{"compound": "α-cristobalite SiO2(101) with 4.9 single silanols per nm²", "system": "band of the O-H stretch of OH bonded to Hf (the 3rd highest in wavenumber of 3 such; one mode per cell) at the reacting site after the step O-Hf(C5H5)(OH)2* + H2O → O-Hf(OH)3* + CpH (earlier: HfCp(NMe2)3 binds at O-H and loses NMe2 as HNMe2, then H2O replaces the grafted group's NMe2 with OH, releasing HNMe2 (twice)), 1.6 nm² cell", "method": "DFT-PBEsol", "remark": "not checked against measurements; the product may have lower forms", "out-of-plane IR intensity per cell [km/mol]": 17}